DFT results

- NaLi2AlF6 (R-3): r²SCAN+rVV10 lowest optical phonon frequency at Γ 138 cm-1, frequency of the highest optical mode at the Γ point (LO–TO splitting included) 718 cm-1
- PbSiTe3 (Cmc21): r²SCAN+rVV10 lowest optical phonon frequency at Γ -31 cm-1, frequency of the highest optical mode at the Γ point (LO–TO splitting included) 385 cm-1
- beta-TeO2: r²SCAN+rVV10 lowest optical phonon frequency at Γ 29 cm-1, frequency of the highest optical mode at the Γ point (LO–TO splitting included) 773 cm-1, smallest principal static dielectric constant 8.18
- γ-BaP2O6: r²SCAN+rVV10 lowest optical phonon frequency at Γ 52 cm-1, frequency of the highest optical mode at the Γ point (LO–TO splitting included) 1317 cm-1
- MgGa2Te4 (I-42m): r²SCAN+rVV10 lowest optical phonon frequency at Γ 58 cm-1, frequency of the highest optical mode at the Γ point (LO–TO splitting included) 273 cm-1
- Cu3NbSe4 (I-42m): r²SCAN+rVV10 lowest optical phonon frequency at Γ 48 cm-1, frequency of the highest optical mode at the Γ point (LO–TO splitting included) 308 cm-1
- BaHgS2 (Pmc21): r²SCAN+rVV10 lowest optical phonon frequency at Γ 22 cm-1, frequency of the highest optical mode at the Γ point (LO–TO splitting included) 363 cm-1
- MgMoTeO6 (P21212): r²SCAN+rVV10 lowest optical phonon frequency at Γ 60 cm-1, frequency of the highest optical mode at the Γ point (LO–TO splitting included) 985 cm-1, smallest principal static dielectric constant 6.48
- glaserite K3Na(SO4)2: r²SCAN+rVV10 lowest optical phonon frequency at Γ -51 cm-1, frequency of the highest optical mode at the Γ point (LO–TO splitting included) 1286 cm-1
- Mo2NH (I41/amd): GGA-PBEsol lowest optical phonon frequency at Γ -99 cm-1, maximum zone-center phonon frequency without the nonanalytic correction 791 cm-1
- LiCaAcN2 (P3m1): r²SCAN+rVV10 lowest optical phonon frequency at Γ 92 cm-1, frequency of the highest optical mode at the Γ point (LO–TO splitting included) 560 cm-1, average frequency of the IR-active modes 143 cm-1
- KHgAs (Cmcm): r²SCAN+rVV10 lowest optical phonon frequency at Γ 27 cm-1, frequency of the highest optical mode at the Γ point (LO–TO splitting included) 245 cm-1
- KAsS2 (C2/c): r²SCAN+rVV10 lowest optical phonon frequency at Γ -9 cm-1, frequency of the highest optical mode at the Γ point (LO–TO splitting included) 385 cm-1
- Cs2Pb3Te3Cl2 (I4/mmm): r²SCAN+rVV10 lowest optical phonon frequency at Γ -30 cm-1, frequency of the highest optical mode at the Γ point (LO–TO splitting included) 155 cm-1
- GeSbSe2Br (R3m): r²SCAN+rVV10 lowest optical phonon frequency at Γ 35 cm-1, frequency of the highest optical mode at the Γ point (LO–TO splitting included) 230 cm-1, average frequency of the IR-active modes 57 cm-1
- LiSrP (Pnma): r²SCAN+rVV10 lowest optical phonon frequency at Γ 85 cm-1, frequency of the highest optical mode at the Γ point (LO–TO splitting included) 410 cm-1
- Na3Pb2Cl7 (C2/m): r²SCAN+rVV10 lowest optical phonon frequency at Γ -47 cm-1, frequency of the highest optical mode at the Γ point (LO–TO splitting included) 263 cm-1
- Rb7NbAs4 (Pmn21): r²SCAN+rVV10 lowest optical phonon frequency at Γ 31 cm-1, highest phonon frequency 274 cm-1
- Sb3S4Cl (C2/m): r²SCAN+rVV10 lowest optical phonon frequency at Γ -44 cm-1, frequency of the highest optical mode at the Γ point (LO–TO splitting included) 297 cm-1
- As2SO6 (P21212): r²SCAN+D4 lowest optical phonon frequency at Γ 47 cm-1, frequency of the highest optical mode at the Γ point (LO–TO splitting included) 1310 cm-1, smallest principal static dielectric constant 4.42
- KBOF2 (P21/c): r²SCAN+rVV10 lowest optical phonon frequency at Γ 40 cm-1, frequency of the highest optical mode at the Γ point (LO–TO splitting included) 1299 cm-1
- TlSr2AsTe4 (Cm): r²SCAN+rVV10 lowest optical phonon frequency at Γ 34 cm-1, frequency of the highest optical mode at the Γ point (LO–TO splitting included) 187 cm-1
- ScZr2O5Br (P21/c): r²SCAN+D4 lowest optical phonon frequency at Γ 40 cm-1, frequency of the highest optical mode at the Γ point (LO–TO splitting included) 819 cm-1, smallest principal static dielectric constant 9.41
- NaBiF6 (R-3): r²SCAN+rVV10 lowest optical phonon frequency at Γ 99 cm-1, frequency of the highest optical mode at the Γ point (LO–TO splitting included) 603 cm-1
- As2Te2Se (R-3m): r²SCAN+D4 lowest optical phonon frequency at Γ 51 cm-1, frequency of the highest optical mode at the Γ point (LO–TO splitting included) 224 cm-1
- NaAuSe (Pnma): r²SCAN+rVV10 lowest optical phonon frequency at Γ 18 cm-1, frequency of the highest optical mode at the Γ point (LO–TO splitting included) 243 cm-1
- Tl2Hg2ZnSe4 (C2/c): r²SCAN+rVV10 lowest optical phonon frequency at Γ 24 cm-1, frequency of the highest optical mode at the Γ point (LO–TO splitting included) 240 cm-1
- ZnInPO4 (Pna21): r²SCAN+rVV10 lowest optical phonon frequency at Γ 36 cm-1, frequency of the highest optical mode at the Γ point (LO–TO splitting included) 1099 cm-1, average frequency of the IR-active modes 58 cm-1
- NaGaTe2 (I4/mcm): r²SCAN+rVV10 lowest optical phonon frequency at Γ 65 cm-1, frequency of the highest optical mode at the Γ point (LO–TO splitting included) 233 cm-1, average frequency of the IR-active modes 92 cm-1
- Na3AlF6 (P-31c): r²SCAN+rVV10 lowest optical phonon frequency at Γ 78 cm-1, frequency of the highest optical mode at the Γ point (LO–TO splitting included) 684 cm-1
- YBi2Se4Cl (C2/m): r²SCAN+rVV10 lowest optical phonon frequency at Γ 22 cm-1, frequency of the highest optical mode at the Γ point (LO–TO splitting included) 233 cm-1, average frequency of the IR-active modes 25 cm-1
- LiI3·2H2O (P1): r²SCAN+rVV10 lowest optical phonon frequency at Γ 40 cm-1, frequency of the highest optical mode at the Γ point (LO–TO splitting included) 3710 cm-1